- CoIn2Sn (P42/mnm): r²SCAN volume 21.2 Å3/atom